Simulation summary

In2SSeTe (Cc) by MS2 (remark: doubtful: it includes the strain energy of another functional's geometry) → energy relative to the composition-weighted average of In2STe2 and In2SSe2 in their Imm2 forms 3.368 meV atom⁻¹
In4S2Se3Te (P1) by DFT-HSE06 (remark: doubtful: it includes the strain energy of another functional's geometry) → energy relative to the composition-weighted average of In2STe2 and In2SSe2 in their Imm2 forms 4.582 meV atom⁻¹